{"formula": "Bi2Sb2Se3Te3", "sg": "Cm", "case": "sheet, 2 layers", "xc": "r²SCAN+D3(BJ)-ATM", "remark": "doubtful", "ionization energy [eV]": 5.73}
{"formula": "AlB2P3", "sg": "P3m1", "case": "(11-20) surface, 6.8 Å film", "xc": "PBE", "ionization energy [eV]": 5.38}